Relaxed structures from a DFT study of Ni on Ga's site at the As core of the Frank partial of vacancy type in GaAs (F-43m)

They can include metastable forms and reference structures, such as a clean host or a free molecule. Learned potentials proposed many of the starting structures, and made any amorphous part.

The defect in the dipole's cell (As308Ga307Ni, charge +1, net moment 2 μB), relaxed in r2SCAN:
616
Lattice="21.3215 -21.2769 -1.8854 20.0624 21.2769 1.9412 0 0 16.0337" pbc="T T T"
As 23.97 -11.87 0.05
Ga 26.289 -11.04 0.03
As 26.293 -8.583 0.033
Ga 28.543 -7.625 0.009
As 33.073 -7.463 0.033
Ga 7.865 -6.635 0.039
As 21.709 -5.301 0.048
As 28.518 -5.215 0.023
As 14.841 -4.934 0.046
Ga 24.011 -4.54 0.04
As 7.908 -4.165 0.026
Ga 30.558 -3.884 0.036
Ga 10.271 -3.62 -0.043
Ga 3.351 -2.95 0.029
As 24.103 -2.106 0.036
Ga 29.546 -1.7 0.035
Ga 26.369 -1.225 0.021
As 3.493 -0.467 0.041
As 37.709 -0.348 0.049
As 19.109 -18.334 0.09
Ga 21.498 -17.572 0.092
As 21.586 -15.109 0.071
Ga 23.944 -14.333 0.059
Ga 16.946 -14.09 0.075
As 17 -11.623 0.066
Ga 19.346 -10.939 0.062
Ga 12.431 -10.395 0.074
As 19.378 -8.488 0.057
As 12.445 -7.937 0.083
Ga 21.701 -7.747 0.05
Ga 14.81 -7.372 0.051
Ga 35.274 -6.259 0.055
Ga 17.19 -4.316 0.056
As 35.28 -3.733 0.052
Ga 37.638 -2.844 0.057
As 17.241 -1.895 0.074
Ga 19.559 -1.163 0.06
Ga 12.599 -0.539 0.051
As 12.526 1.876 0.837
Ga 9.498 7.499 1.795
As 7.371 6.165 1.945
As 9.553 9.98 1.86
Ga 11.686 11.323 1.916
Ga 27.465 -14.291 2.036
As 27.478 -11.792 2.04
Ga 29.7 -10.653 2.005
As 29.771 -8.184 2.027
Ga 25.153 -7.766 2.041
Ga 31.896 -6.791 2.041
As 25.154 -5.315 2.041
Ga 27.415 -4.393 2.027
As 31.891 -4.279 2.04
Ga 13.716 -4.065 2.032
As 4.503 -3.828 2.03
Ga 6.89 -3.158 2.03
Ga 34.055 -2.932 2.049
As 27.73 -1.961 2.03
As 13.677 -1.646 2.017
Ga 22.997 -1.244 2.045
As 7.167 -0.648 2.012
As 34.065 -0.302 2.041
Ga 4.812 0.324 2.016
Ga 31.873 0.997 2.03
As 22.988 1.184 2.041
Ga 25.299 1.955 2.032
Ga 18.508 2.114 2.046
As 5.007 2.821 1.998
As 32.158 3.48 2.021
Ga 7.442 3.594 1.971
Ga 34.542 4.038 2.023
As 25.305 4.363 2.023
As 18.532 4.541 2.037
Ga 27.651 4.932 2.02
Ga 20.828 5.316 2.022
As 34.653 6.526 2.011
As 27.729 7.366 2.005
As 14.115 7.671 1.961
As 20.852 7.753 1.997
Ga 30.107 7.87 2.007
Ga 23.169 8.489 1.998
Ga 16.36 8.602 1.978
As 30.126 10.329 1.997
As 23.192 10.932 1.984
As 16.314 11.038 1.961
Ga 25.532 11.611 1.988
Ga 18.621 11.878 1.969
As 25.563 14.059 1.977
As 18.639 14.332 1.959
Ga 20.979 15.113 1.967
As 21.043 17.572 1.959
As 22.693 -18.399 2.097
Ga 17.939 -17.481 2.093
As 25.125 -15.143 2.066
As 18.064 -15.001 2.079
Ga 20.426 -14.269 2.076
As 20.48 -11.805 2.066
As 13.548 -11.326 2.067
Ga 22.817 -11.039 2.056
Ga 15.899 -10.702 2.07
As 22.842 -8.581 2.052
As 15.92 -8.248 2.066
As 8.96 -7.556 2.051
Ga 18.269 -7.611 2.061
Ga 11.309 -6.953 2.057
As 18.293 -5.172 2.061
As 11.318 -4.464 2.058
Ga 20.61 -4.446 2.055
As 20.687 -2.008 2.054
Ga 16.074 -1.056 2.055
Ga 38.95 0.463 2.051
As 16.226 1.339 2.064
Ga 13.982 5.287 2.168
As 11.548 4.808 2.61
As 12.698 1.596 3.335
As 10.854 6.935 3.718
Ga 12.909 8.312 3.932
As 12.894 10.734 3.937
As 15.15 14.261 3.949
As 19.968 20.885 3.948
Ga 26.28 -11.04 4.048
As 26.287 -8.581 4.048
As 12.448 -7.923 4.038
Ga 28.525 -7.598 4.028
As 28.508 -5.197 4.036
Ga 24.017 -4.544 4.049
Ga 30.558 -3.883 4.043
Ga 3.352 -2.95 4.026
As 17.234 -1.885 4.045
Ga 29.546 -1.7 4.017
Ga 19.554 -1.154 4.043
Ga 26.373 -1.234 4.048
As 3.5 -0.467 3.996
Ga 1.162 0.406 3.994
As 30.533 0.5 4.039
Ga 35.358 0.522 4.037
As 26.399 1.148 4.046
Ga 21.854 2.027 4.041
Ga 15.032 2.141 4.005
As 35.619 3.054 4.031
Ga 3.769 3.657 3.983
As 28.738 4.121 4.043
As 21.915 4.461 4.033
Ga 31.126 4.484 4.038
Ga 24.225 5.199 4.041
Ga 17.449 5.368 4.048
As 31.214 6.943 4.017
Ga 33.577 7.489 4.018
As 24.278 7.629 4.003
As 17.453 7.796 4
Ga 26.618 8.283 3.988
Ga 19.751 8.601 4.005
As 26.646 10.718 3.986
As 19.755 11.046 3.98
Ga 29.02 11.259 3.998
Ga 15.136 11.788 3.961
Ga 22.082 11.807 3.986
As 22.122 14.263 3.974
Ga 24.475 14.977 3.982
Ga 17.469 15.14 3.96
As 17.502 17.608 3.95
Ga 19.871 18.408 3.958
As 19.112 -18.334 4.1
Ga 21.501 -17.575 4.103
As 21.585 -15.111 4.084
Ga 23.94 -14.337 4.075
Ga 16.946 -14.096 4.081
As 23.965 -11.872 4.063
As 17.002 -11.628 4.071
Ga 19.349 -10.94 4.071
Ga 12.439 -10.381 4.056
As 19.381 -8.489 4.065
Ga 21.706 -7.749 4.059
As 33.074 -7.46 4.05
Ga 14.807 -7.339 4.067
Ga 7.86 -6.627 4.056
Ga 35.275 -6.254 4.063
As 21.713 -5.303 4.057
As 14.825 -4.891 4.063
Ga 17.183 -4.307 4.06
As 7.897 -4.152 4.059
As 35.28 -3.729 4.053
Ga 37.638 -2.841 4.064
As 24.105 -2.109 4.051
Ga 12.667 -0.736 4.068
As 37.708 -0.345 4.054
Ga 8.227 0.116 4.138
As 19.547 1.278 4.075
As 8.536 2.618 4.054
As 15.186 4.522 4.1
Ga 10.263 -3.629 4.165
Ga 10.978 3.12 4.289
As 10.337 -1.201 4.795
Ga 28.613 1.83 4.8
Ga 9.546 7.35 5.824
As 9.598 9.886 5.849
As 7.346 6.156 5.912
Ga 11.685 11.324 5.939
As 27.489 -11.801 6.045
Ga 29.714 -10.665 5.976
As 29.779 -8.191 6.015
Ga 31.892 -6.776 6.047
As 4.466 -3.842 6.039
As 27.75 -1.965 6.05
Ga 22.969 -1.253 6.05
Ga 4.658 0.345 6.028
Ga 31.933 0.876 6.041
As 22.937 1.174 6.043
Ga 25.22 1.915 6.036
As 4.948 2.828 6.002
As 32.156 3.417 6.03
Ga 7.361 3.613 6.023
Ga 34.529 4.028 6.034
As 25.343 4.345 6.027
Ga 27.674 5.066 6.024
Ga 20.82 5.304 6.042
As 34.652 6.518 6.025
As 14.003 7.535 5.955
As 27.715 7.464 6.012
As 20.868 7.745 6.003
Ga 30.111 7.891 6.014
Ga 16.26 8.531 5.992
Ga 23.18 8.491 6.006
As 30.135 10.345 6.005
As 23.194 10.932 5.991
As 16.287 10.991 5.969
Ga 25.539 11.594 5.997
Ga 18.597 11.855 5.979
As 25.564 14.048 5.989
As 18.629 14.316 5.967
Ga 20.971 15.105 5.973
As 21.042 17.568 5.962
As 22.691 -18.398 6.116
Ga 17.94 -17.48 6.102
As 25.137 -15.142 6.081
As 18.063 -14.999 6.089
Ga 20.425 -14.268 6.088
Ga 27.49 -14.305 6.059
As 20.481 -11.803 6.077
As 13.538 -11.305 6.073
Ga 22.818 -11.038 6.07
Ga 15.896 -10.71 6.071
As 22.844 -8.579 6.065
As 15.918 -8.26 6.061
Ga 25.156 -7.764 6.057
As 8.974 -7.564 6.057
Ga 18.265 -7.613 6.066
Ga 11.357 -7.08 6.069
As 25.156 -5.313 6.056
As 18.284 -5.175 6.063
As 11.405 -4.648 6.071
Ga 20.601 -4.449 6.058
Ga 27.421 -4.398 6.053
As 31.889 -4.265 6.052
Ga 13.731 -3.974 6.071
Ga 6.83 -3.16 6.061
Ga 34.07 -2.944 6.058
As 20.653 -2.014 6.057
As 13.835 -1.514 6.086
Ga 16.194 -1.02 6.068
As 6.916 -0.629 6.08
As 34.126 -0.33 6.05
Ga 38.958 0.462 6.059
As 16.045 1.383 6.112
Ga 18.384 2.125 6.066
As 18.518 4.548 6.07
Ga 13.916 5.089 6.088
As 12.107 3.45 6.407
As 10.376 -1.173 7.325
Ga 28.612 1.831 7.273
As 10.707 6.872 7.867
Ga 12.836 8.215 7.948
As 12.877 10.672 7.945
Ga 28.554 -7.638 8.048
As 7.912 -4.163 8.042
Ga 10.273 -3.607 7.973
Ga 3.35 -2.949 8.045
Ga 26.366 -1.227 8.036
Ga 8.328 0.212 7.956
Ga 1.156 0.406 8.034
As 30.531 0.5 8.039
As 26.396 1.154 8.031
As 19.56 1.27 8.042
As 8.577 2.832 8.047
As 35.621 3.052 8.039
Ga 3.764 3.66 8.007
As 28.737 4.127 8.012
As 21.927 4.458 8.04
Ga 31.126 4.486 8.018
Ga 24.233 5.197 8.016
As 31.214 6.945 8.017
Ga 33.574 7.504 8.022
As 24.277 7.628 8.015
As 17.458 7.795 7.989
Ga 26.617 8.28 8.033
Ga 19.754 8.597 7.996
As 26.643 10.714 8.012
As 19.754 11.043 7.984
Ga 29.015 11.255 8.008
Ga 15.114 11.769 7.963
Ga 22.08 11.802 7.992
As 15.142 14.252 7.956
As 22.112 14.256 7.981
Ga 24.461 14.966 7.986
Ga 17.464 15.137 7.966
As 17.504 17.608 7.957
Ga 19.877 18.411 7.964
As 19.993 20.889 7.955
As 19.11 -18.334 8.11
Ga 21.499 -17.571 8.116
As 21.589 -15.109 8.093
Ga 23.947 -14.333 8.087
Ga 16.947 -14.088 8.092
As 23.976 -11.87 8.074
As 17 -11.619 8.081
Ga 26.297 -11.042 8.06
Ga 19.347 -10.936 8.079
Ga 12.431 -10.393 8.089
As 26.298 -8.586 8.058
As 19.376 -8.484 8.073
As 12.444 -7.935 8.098
Ga 21.7 -7.745 8.066
As 33.07 -7.453 8.056
Ga 14.809 -7.366 8.061
Ga 7.866 -6.634 8.056
Ga 35.273 -6.254 8.073
As 21.706 -5.299 8.064
As 28.524 -5.225 8.053
As 14.836 -4.928 8.052
Ga 24.009 -4.54 8.056
Ga 17.186 -4.314 8.071
Ga 30.56 -3.886 8.062
As 35.28 -3.729 8.07
Ga 37.639 -2.843 8.074
As 24.098 -2.105 8.052
As 17.235 -1.893 8.088
Ga 29.547 -1.702 8.059
Ga 19.553 -1.161 8.074
Ga 12.692 -0.57 8.076
As 3.491 -0.464 8.057
As 37.71 -0.347 8.066
Ga 35.359 0.52 8.063
Ga 21.862 2.024 8.05
As 15.131 4.531 8.121
Ga 17.405 5.369 8.079
Ga 14.965 2.13 8.22
Ga 10.696 4.372 8.159
As 12.599 1.771 8.843
Ga 9.469 7.564 9.828
As 14.102 7.667 9.948
As 9.54 10.019 9.909
Ga 11.686 11.338 9.937
Ga 27.413 -4.392 10.046
As 4.501 -3.829 10.047
Ga 6.888 -3.165 10.044
As 27.726 -1.959 10.048
As 7.164 -0.651 10.028
Ga 4.806 0.321 10.034
Ga 31.873 0.997 10.047
Ga 25.296 1.955 10.047
As 4.966 2.822 10.028
As 32.158 3.48 10.037
Ga 7.363 3.614 10.034
Ga 34.543 4.038 10.04
As 25.304 4.363 10.04
Ga 27.65 4.932 10.036
Ga 20.835 5.315 10.044
As 7.359 6.185 9.966
As 34.654 6.527 10.028
As 27.729 7.366 10.022
As 20.854 7.752 10.012
Ga 30.107 7.871 10.023
Ga 23.17 8.489 10.015
Ga 16.348 8.601 9.984
As 30.126 10.329 10.013
As 23.192 10.932 10
As 16.311 11.038 9.972
Ga 25.532 11.612 10.005
Ga 18.618 11.878 9.984
As 25.564 14.06 9.993
As 18.638 14.332 9.974
Ga 20.978 15.113 9.983
As 21.042 17.573 9.975
As 22.692 -18.4 10.125
Ga 17.939 -17.481 10.111
As 25.132 -15.146 10.096
As 18.064 -15 10.096
Ga 20.425 -14.268 10.096
Ga 27.478 -14.299 10.078
As 20.479 -11.804 10.083
As 27.485 -11.8 10.075
As 13.548 -11.325 10.083
Ga 22.815 -11.038 10.075
Ga 15.897 -10.698 10.085
Ga 29.719 -10.685 10.08
As 22.84 -8.579 10.069
As 15.917 -8.243 10.08
As 29.78 -8.207 10.074
Ga 25.151 -7.765 10.06
As 8.958 -7.559 10.068
Ga 18.266 -7.608 10.078
Ga 11.306 -6.955 10.073
Ga 31.898 -6.8 10.073
As 25.151 -5.314 10.058
As 18.288 -5.169 10.078
As 11.319 -4.468 10.074
Ga 20.605 -4.443 10.07
As 31.894 -4.286 10.065
Ga 13.725 -4.096 10.064
Ga 34.056 -2.934 10.069
As 20.68 -2.005 10.071
As 13.695 -1.696 10.061
Ga 22.991 -1.243 10.061
Ga 16.077 -1.068 10.085
As 34.065 -0.303 10.059
Ga 38.949 0.463 10.069
As 22.984 1.185 10.058
As 16.256 1.324 10.098
Ga 18.525 2.106 10.073
As 18.544 4.535 10.06
Ga 14.004 5.277 10.135
As 11.582 4.76 10.543
As 12.756 1.503 11.41
As 10.862 6.867 11.7
Ga 12.9 8.289 11.923
As 12.891 10.719 11.949
Ga 3.352 -2.952 12.044
Ga 29.545 -1.698 12.036
As 3.498 -0.469 12.015
Ga 1.16 0.404 12.013
Ga 15.052 2.124 12.037
As 35.619 3.054 12.048
Ga 3.768 3.654 12.028
As 31.214 6.944 12.033
Ga 33.577 7.49 12.034
As 24.278 7.628 12.019
As 17.449 7.796 12.007
Ga 26.618 8.282 12.005
Ga 19.748 8.599 12.016
As 26.645 10.717 12.003
As 19.754 11.046 11.995
Ga 29.019 11.257 12.014
Ga 15.131 11.783 11.973
Ga 22.081 11.806 12.001
As 15.149 14.258 11.965
As 22.121 14.262 11.99
Ga 24.474 14.975 11.999
Ga 17.468 15.139 11.975
As 17.502 17.607 11.967
Ga 19.87 18.408 11.975
As 19.967 20.885 11.966
As 19.11 -18.335 12.119
Ga 21.499 -17.576 12.125
As 21.585 -15.112 12.103
Ga 23.942 -14.338 12.098
Ga 16.944 -14.094 12.097
As 23.962 -11.873 12.082
As 16.999 -11.626 12.087
Ga 26.276 -11.041 12.07
Ga 19.346 -10.939 12.087
Ga 12.438 -10.383 12.072
As 26.284 -8.582 12.067
As 19.377 -8.488 12.08
As 12.447 -7.926 12.054
Ga 21.701 -7.747 12.074
Ga 28.519 -7.593 12.051
As 33.082 -7.486 12.073
Ga 14.808 -7.349 12.093
Ga 7.856 -6.632 12.072
Ga 35.276 -6.264 12.082
As 21.709 -5.301 12.072
As 28.504 -5.193 12.056
As 14.829 -4.906 12.098
Ga 24.013 -4.541 12.064
Ga 17.183 -4.31 12.085
As 7.893 -4.159 12.074
Ga 30.556 -3.881 12.061
As 35.281 -3.736 12.071
Ga 37.637 -2.844 12.082
As 24.101 -2.107 12.066
As 17.234 -1.889 12.077
Ga 19.553 -1.156 12.068
Ga 26.369 -1.229 12.062
Ga 12.688 -0.791 12.129
As 37.708 -0.347 12.071
As 30.534 0.501 12.055
Ga 35.358 0.521 12.054
As 26.398 1.152 12.061
As 19.556 1.275 12.105
Ga 21.861 2.026 12.065
As 8.531 2.6 12.06
As 28.738 4.121 12.06
As 15.181 4.513 12.091
As 21.918 4.46 12.055
Ga 31.126 4.484 12.054
Ga 24.227 5.198 12.06
Ga 17.447 5.366 12.062
Ga 10.259 -3.641 12.179
Ga 8.227 0.101 12.154
Ga 10.99 3.042 12.176
As 10.335 -1.219 12.813
Ga 28.613 1.831 12.815
As 7.374 6.112 13.943
Ga 9.636 7.177 13.89
As 9.645 9.78 13.907
Ga 29.722 -10.685 13.98
As 29.779 -8.205 14.025
Ga 4.66 0.341 14.046
As 4.984 2.817 14.029
As 32.155 3.417 14.046
As 25.345 4.346 14.046
Ga 27.676 5.067 14.042
As 34.65 6.518 14.041
As 27.714 7.464 14.029
As 14.023 7.585 13.962
As 20.864 7.745 14.018
Ga 30.11 7.89 14.031
Ga 23.178 8.489 14.022
Ga 16.285 8.556 14.003
As 30.134 10.344 14.022
As 23.192 10.93 14.008
As 16.292 11.006 13.983
Ga 11.689 11.287 13.965
Ga 25.537 11.591 14.013
Ga 18.604 11.862 13.995
As 25.561 14.044 14.005
As 18.631 14.32 13.983
Ga 20.973 15.107 13.99
As 21.042 17.568 13.979
As 22.7 -18.4 14.131
Ga 17.937 -17.48 14.118
As 25.147 -15.148 14.096
As 18.06 -14.999 14.105
Ga 20.421 -14.268 14.103
Ga 27.507 -14.317 14.074
As 20.476 -11.804 14.092
As 27.492 -11.81 14.058
As 13.537 -11.305 14.091
Ga 22.811 -11.036 14.085
Ga 15.896 -10.715 14.091
As 22.839 -8.578 14.079
As 15.92 -8.266 14.085
Ga 25.148 -7.76 14.07
As 8.972 -7.566 14.074
Ga 18.266 -7.616 14.086
Ga 11.357 -7.085 14.086
Ga 31.893 -6.787 14.059
As 25.152 -5.31 14.069
As 18.288 -5.18 14.084
As 11.404 -4.655 14.088
Ga 20.603 -4.451 14.077
Ga 27.413 -4.385 14.063
As 31.891 -4.273 14.065
Ga 13.733 -3.987 14.108
As 4.466 -3.844 14.057
Ga 6.83 -3.162 14.077
Ga 34.07 -2.948 14.074
As 20.658 -2.016 14.077
As 27.747 -1.956 14.061
Ga 22.972 -1.254 14.069
Ga 16.187 -1.018 14.097
As 6.915 -0.634 14.1
As 34.126 -0.333 14.066
Ga 38.957 0.46 14.076
Ga 31.933 0.876 14.057
As 22.942 1.173 14.066
As 16.047 1.389 14.148
Ga 25.224 1.916 14.056
Ga 18.391 2.126 14.094
Ga 7.434 3.572 14.097
Ga 34.528 4.028 14.051
As 18.51 4.55 14.087
Ga 13.971 5.164 14.074
Ga 20.817 5.305 14.06
As 13.83 -1.527 14.152
As 11.817 3.977 14.267
As 10.325 -1.185 15.339
Ga 28.614 1.833 15.289
Ga 8.308 0.264 15.976
As 26.4 1.156 16.05
Ga 3.783 3.651 16.023
As 28.738 4.128 16.029
Ga 31.127 4.486 16.035
Ga 24.232 5.197 16.033
As 10.816 6.585 15.957
As 31.213 6.945 16.034
Ga 33.573 7.504 16.039
As 24.275 7.627 16.031
As 17.457 7.801 16.006
Ga 12.845 8.148 15.99
Ga 19.756 8.598 16.013
As 12.877 10.627 15.968
As 26.642 10.713 16.029
As 19.754 11.043 16.001
Ga 29.013 11.254 16.025
Ga 15.11 11.751 15.985
Ga 22.08 11.802 16.009
As 15.142 14.24 15.975
As 22.112 14.255 15.998
Ga 24.461 14.964 16.003
Ga 17.463 15.132 15.984
As 17.503 17.604 15.974
Ga 19.876 18.409 15.982
As 19.992 20.887 15.973
Ga 1.159 0.405 16.051
As 30.532 0.501 16.055
Ga 35.359 0.519 16.079
As 19.563 1.269 16.065
Ga 21.866 2.024 16.071
As 8.76 2.809 16.067
As 35.619 3.051 16.055
As 21.925 4.458 16.057
As 15.09 4.565 16.147
Ga 17.389 5.374 16.089
Ga 26.616 8.279 16.05
Ga 14.939 2.174 16.228
Ni 11.042 4.15 16.407
